Task: estimate the PET-OMat-S (machine-learned potential) result for PdPt2Co3O6 (C2/m) (+2.4% biaxial strain in the (001) plane, other dimensions held).
Answer: energy relative to the unstrained cell 13.71 meV/atom and mean in-plane stress, positive in tension 8.245 GPa

Q: What does SevenNet-0+D3(BJ) (machine-learned potential) give for Ga₅In₂N₇ (I4̄m2, tetragonal) (+1.6% (001) biaxial strain)?
A: The energy relative to the unstrained cell is 3.589 meV/atom and the mean in-plane stress, positive in tension is 2.814 GPa.

Task: estimate the PBEsol+D3(BJ) result for AgCCd₂Cl (P4/mmm, tetragonal) (shear strain of +2.25% between the [100] and [001] directions).
Answer: energy relative to the unstrained cell 0.611 meV/atom and shear stress 0.512 GPa

Task: estimate the SevenNet-0 (machine-learned potential) result for rh-In₂O₃ (-0.5% (101̄0) biaxial strain).
Answer: energy relative to the unstrained cell 0.420 meV/atom and mean in-plane stress, positive in tension -1.014 GPa

Task: estimate the MACE-MPA-0 (machine-learned potential) result for NbVN2 (Pmm2) (-1.5% uniaxial strain along [100]).
Answer: energy relative to the unstrained cell 2.968 meV/atom and uniaxial stress, positive in tension -6.546 GPa

Q: What does PBE give for InAlO3 (R3c) (+1% biaxial strain in the (10-10) plane, other dimensions held)?
A: The energy relative to the unstrained cell is 2.122 meV/atom and the mean in-plane stress, positive in tension is 3.615 GPa.

Task: estimate the PET-MAD-S 1.6+D3(BJ) (machine-learned potential) result for 21R-CSi (shear strain of +6.75% between the [112̄0] and [11̄00] directions).
Answer: energy relative to the unstrained cell 25.34 meV/atom and shear stress 12.02 GPa

Task: estimate the rigid-ion Morse (force field) result for Sc2O3 (R-3c) (-3% uniaxial strain along [1-100], other dimensions held).
Answer: energy relative to the unstrained cell 11.77 meV/atom and uniaxial stress, positive in tension -10.99 GPa

Q: What does revTPSS give for Ge3Si (P63mc) (-2.4% biaxial strain in the (0001) plane)?
A: The energy relative to the unstrained cell is 15.50 meV/atom and the mean in-plane stress, positive in tension is -4.832 GPa.

Q: What does MACE-MPA-0 (machine-learned potential) give for MgCd3Zn3O7 (Cm) (-0.8% uniaxial strain along [001])?
A: The energy relative to the unstrained cell is 0.355 meV/atom and the uniaxial stress, positive in tension is -0.999 GPa.

Task: estimate the LDA result for Bi₄GeTe₇ (P3̄m1, trigonal) (-1.5% (0001) biaxial strain).
Answer: energy relative to the unstrained cell 3.403 meV/atom and mean in-plane stress, positive in tension -1.178 GPa

Task: estimate the PBEsol result for InAl2As3 (P3m1) (+0.8% uniaxial strain along [0001]).
Answer: energy relative to the unstrained cell 0.540 meV/atom and uniaxial stress, positive in tension 0.894 GPa

Task: estimate the PBE result for ordered W₀.₅Mo₀.₅O₃ (Amm2, orthorhombic) (shear strain of +1.2% between the [100] and [010] directions).
Answer: energy relative to the unstrained cell 0.403 meV/atom and shear stress 0.698 GPa

Task: estimate the PET-OMat-S (machine-learned potential) result for tetragonal perovskite O₃PbTi (+1% (110) biaxial strain) (remark: doubtful: it relaxed to a cell whose proportions differ from the given one's by over 8%).
Answer: energy relative to the unstrained cell 1.344 meV/atom and mean in-plane stress, positive in tension 1.500 GPa

Task: estimate the SevenNet-0 (machine-learned potential) result for CHf₂Si (R3̄m, rhombohedral) (+2% (0001) biaxial strain).
Answer: energy relative to the unstrained cell 8.532 meV/atom and mean in-plane stress, positive in tension 4.246 GPa

Q: What does PBE give for AlO₃Sc (C2/m, monoclinic) (-1% [010] uniaxial strain)?
A: The energy relative to the unstrained cell is 1.087 meV/atom and the uniaxial stress, positive in tension is -3.010 GPa.